{"formula": "Ga vacancy near the interface of amorphous SiO2 on amorphous InGaZnO4 (model 2)", "case": "2.4 angstroms inside the InGaZnO4 (amorphous) from interface 1", "xc": "HISS", "remark": "one site in one model; a metastable level in HSE06; the glass itself may hold the carrier; the defect moves or rebonds away from this site; includes a wider rearrangement of the stack; the same calculation in HSE06 missed its lab check", "Fermi level above the amorphous InGaZnO4 VBM at which charge states -1 and -2 have equal formation energy [eV]": 2.95}
{"formula": "interstitial O near the interface of amorphous Al2O3 on amorphous InGaZnO4", "case": "5.3 Å into the amorphous InGaZnO4 from interface 2, bonded to 1 Ga + 1 O + 1 Zn at charge +2, bonded to 1 Ga + 2 In at charge -2", "xc": "r2SCAN", "remark": "one site in one model; the glass itself may hold the carrier; the same calculation in HSE06 missed its lab check", "Fermi level above the amorphous InGaZnO4 VBM at which charge states +1 and 0 have equal formation energy [eV]": 0.61}